Ca2 O4 Pu1 [Pbam]
functional: r2SCAN+U
energy above the hull (EAH): 40 meV atom⁻¹
ρ$_{calc}$: 6.43 g/cc

In1 Na2 O4 Tl1 [P2/m]
functional: r2SCAN meta-GGA
energy above the hull (EAH): 6 meV atom⁻¹
cohesive energy E$_c$: 3.79 eV/atom
ρ$_{calc}$: 6.90 g/cc
formation energy E$_f$ calculated with spin–orbit coupling (SOC): -1.528 eV/atom